Simulation summary

Hg2PbTeO6 [R-3, No. 148] by DFT-HSE06 => calculated bandgap energy 2.23 eV
Pt3Pd2Nb [P2_1/m, No. 11] by DFT-r2SCAN => calculated bandgap energy 0.00 eV
MnTl2Br3F [Immm, No. 71] by DFT-HSE06 => calculated bandgap energy 2.77 eV
In6Zn3Sr2 [P-62m, No. 189] by DFT-r2SCAN => calculated bandgap energy 0.00 eV
CuNa6F8 [I4/mmm, No. 139] by DFT-r2SCAN => calculated bandgap energy 1.19 eV
AgPt2Pd8 [C2/m, No. 12] by DFT-r2SCAN => calculated bandgap energy 0.00 eV
IrTl2Na2O6 [C2/m, No. 12] by DFT-HSE06 => calculated bandgap energy 0.00 eV
AlCuP2Se6 [R3, No. 146] by DFT-HSE06 => calculated bandgap energy 2.27 eV
AsOF [P2_1/c, No. 14] by DFT-HSE06 => calculated bandgap energy 5.40 eV
SrMoF7 [P21] by DFT-HSE06 => calculated bandgap energy 2.21 eV
Tl2PbPo2 [R-3m] by DFT-HSE06 => calculated bandgap energy 0.63 eV
Ba7TeSe5 [Cmcm, No. 63] by DFT-HSE06 => calculated bandgap energy 0.00 eV
K6NbAs3O [P213] by r2SCAN+rVV10 => calculated bandgap energy 1.47 eV
Cu4Ca3Si4 [Immm, No. 71] by DFT-r2SCAN => calculated bandgap energy 0.00 eV
InMg [Pmma, No. 51] by DFT-r2SCAN => calculated bandgap energy 0.00 eV
GaOsThY [Amm2, No. 38] by DFT-r2SCAN => calculated bandgap energy 0.00 eV
Sr4Ti3NbO12 [Im-3m] by DFT-HSE06 => calculated bandgap energy 0.00 eV
Zr2NpPaN4 [P2/m, No. 10] by DFT-HSE06 => calculated bandgap energy 0.00 eV
MgHg2S3 [Imm2] by GW (G0W0@r2SCAN) => calculated bandgap energy 1.73 eV
Ta2Hf2C3 [C2/m, No. 12] by DFT-r2SCAN => calculated bandgap energy 0.00 eV
Sc3ZnN [R-3c] by DFT-r2SCAN => calculated bandgap energy 0.00 eV
NpCuCl5 [C2/c, No. 15] by DFT-HSE06 => calculated bandgap energy 1.83 eV
VWN [P4/nmm] by DFT-r2SCAN => calculated bandgap energy 0.00 eV
In2PdPr [I4mm, No. 107] by DFT-r2SCAN (remark: 4f levels left out) => calculated bandgap energy 0.00 eV
CdSr2AsP [Cmc2_1, No. 36] by DFT-HSE06 => calculated bandgap energy 1.39 eV
EuO2H2Br [P2_1/m, No. 11] by DFT-HSE06 => calculated bandgap energy 1.75 eV
PdRh2Te2 [Ibam] by DFT-HSE06 => calculated bandgap energy 0.00 eV
PbP2O7 [P2_1, No. 4] by DFT-r2SCAN => calculated bandgap energy 2.56 eV
Ru2OF5 [P3_121, No. 152] by DFT-HSE06 => calculated bandgap energy 1.72 eV
Mo5Ag4O17 [P-1, No. 2] by DFT-HSE06 => calculated bandgap energy 2.77 eV
C6H16Cl2GeN8 [C2/c, No. 15] by DFT-HSE06 => calculated bandgap energy 4.37 eV
C6H6BFO2 [P2_1/c, No. 14] by DFT-HSE06 => calculated bandgap energy 4.85 eV